[r2SCAN+rVV10 shifted to the HSE06 gap] Rb₂OSeCl₄ (Cmcm, orthorhombic): n∞ = 1.87, ε_inf = 3.51, real refractive index (589 nm) = 1.95, long-wavelength birefringence = 0.288, optical birefringence at 589 nm = 0.358, reciprocal dispersive power = 15
[r2SCAN] SrGa₂Sb₂O₇ (R32, rhombohedral): bulk elastic modulus = 58 GPa
[r2SCAN] LaY2AlO (P4/mmm): C11 = 141 GPa, C12 = 66.6 GPa, C13 = 38.4 GPa, C33 = 153 GPa, C44 = 37.6 GPa, C66 = 61.9 GPa
[r2SCAN+rVV10] YInBi (I4/mmm, tetragonal): maximum ρλ over the transport axes = 22.9 ×10⁻¹⁶ Ω m²
[r2SCAN] La₆RhPd₅ (Immm, orthorhombic): average volume per atom = 24.4 Å³ per atom
[r2SCAN+rVV10] C₁₆H₁₀F₂O₃ (P1̄, triclinic): formation energy = -0.26 eV atom⁻¹
[r2SCAN+rVV10] C12H18N4O (P-1): formation energy = -0.12 eV atom⁻¹
[r2SCAN] Co2Ni3Pt3 (Pmmm): maximum ρλ over the transport axes = 8.83 ×10⁻¹⁶ Ω m², charge-current spin polarization Pj = 40 %
[r2SCAN] LiLa₄Cd₃ (I4/mmm, tetragonal): imaginary dielectric function ε2 (interband only) at 3 eV = 7.3, imaginary dielectric function ε2 (interband only) at 5 eV = 5.1
[r2SCAN+rVV10] CsInSe₂ (C2/c, monoclinic): band gap pressure coefficient = 85.0 meV/GPa, computed ∂Eg/∂(ln V) = -2.04 eV, computed dE_g^dir/d ln V = -2.04 eV, incompressibility K = 23.9 GPa
[r2SCAN] Y₂Rh₂In₃ (C2/m, monoclinic): C11 = 130 GPa, C12 = 76.7 GPa, C13 = 69.5 GPa, C22 = 149 GPa, C23 = 86.2 GPa, C33 = 144 GPa
[r2SCAN+rVV10] Sr₂Y₃Te₆ (C2/m, monoclinic): Sr 4d projected DOS at the Fermi level (states/eV per Sr atom) = 0.28, Y 4d projected DOS at the Fermi level (states/eV per Y atom) = 0.73, Te 5s projected DOS at the Fermi level (states/eV per Te atom) = 0.002, Te 5p projected DOS at the Fermi level (states/eV per Te atom) = 0.043
[r2SCAN+rVV10] Ba₄TaAs₄ (P4₂/nmc, tetragonal): net spin magnetisation including spin-orbit coupling = 0.93 μB per formula unit
[r2SCAN] YScInAl (P4mm): CIE L* = 81, a* value = 0.00, CIE b* = 1, CIELAB chroma C* = 1
[r2SCAN+rVV10] RbInSnAs₂ (C2/m, monoclinic): closest In–As contact distance = 2.64 Å, closest Sn–As contact distance = 2.70 Å, closest Rb–As contact distance = 3.46 Å
[r2SCAN] Mo₂FeB₂ (molybdenum iron boride) (Immm, orthorhombic): C44 = 154 GPa, C55 = 242 GPa, C66 = 221 GPa
[HSE06] C21H23NO5S (P1): computed smallest valence-to-conduction band separation at the same k-point = 4.08 eV, computed Eg^SOC = 4.06 eV
[r2SCAN] ScRhAl (Pnma, orthorhombic): 3d orbital population per Sc atom (occupied states) = 1.7, EF-referenced center of mass of the occupied Sc 3d partial DOS = -2.13 eV, 4d orbital population per Rh atom (occupied states) = 8.5, EF-referenced center of mass of the occupied Rh 4d partial DOS = -2.79 eV, 3p orbital population per Al atom (occupied states) = 2.3, EF-referenced center of mass of the occupied Al 3p partial DOS = -3.02 eV
[r2SCAN+U] AgMnO2 (C2/m): effective mass of holes at 6° to the bc-plane normal = 1.7 m₀, hole effective mass along the b axis = 2.3 m₀, mh at 6° to [001] = 5.0 m₀
[r2SCAN] MnFePt₂ (Cmmm, orthorhombic): average Mn Bader charge = 0.96 e, average Fe Bader charge = 0.80 e, average Pt Bader charge = -0.88 e
[r2SCAN] DyCo4B4 (P42/nmc): formation energy = -0.44 eV atom⁻¹
[HSE06] Cs₃Sm₂DySe₆ (C2/m, monoclinic) (remark: 4f levels left out): computed VBM–CBM gap = 2.55 eV
[r2SCAN] LiCmTiO4 (P4/nmm): Cm-site μ_spin magnitude (incl. SO coupling) = 6.17 Bohr magnetons
[r2SCAN+U+rVV10] CoSb₂O₃I₂ (P1̄, triclinic): magnitude of ms(Co) with SOC = 2.50 Bohr magnetons